formula, space group, system, theory, remark, isotropic hyperfine constant a(²⁹Si) [MHz], A_dip(²⁹Si) (A∥ = A_iso + 2A_dip) [MHz]
Si-I, -, "In_Si–V_Si pair, charge -2, spin 1/2, about C2h symmetry, nucleus: Si with 4 Si at 2.35 to 2.37 Å, 2.35 Å from the atom with the most spin, mean of 4 alike", DD-PBE0 on HSE06 geometries, the isotropic part lacks core polarization, 0.27, -2.24
4H-SiC, P63mc, "vacancy of Si next to interstitial H, 4H polytype, charge -1, spin 1, on the hexagonal site of Si, about C3v symmetry, nucleus: Si with 4 C at 1.88 to 1.89 Å, 4.65 Å from the atom with the most spin, mean of 3 alike", DD-PBE0 on HSE06 geometries, the isotropic part lacks core polarization, -1.44, -0.31
α-quartz SiO2, -, "C_O–Sn_Si pair, charge +1, spin 1/2, about C1 symmetry, nucleus: Si with 4 O at 1.60 to 1.68 Å, 2.87 Å from the atom with the most spin", HSE06, this charge is never the stable one; the isotropic part lacks core polarization, -17.4, -2.20
β-Si3N4, P6_3/m, "C_Si–V_N pair, charge -2, spin 1/2, on the N site with 3 Si at a mean 1.74 Å, about C1 symmetry, nucleus: Si with 4 N at 1.73 to 1.76 Å, 2.9 Å from the atom with the most spin", r²SCAN on HSE06 geometries, the isotropic part lacks core polarization, -24.6, -2.39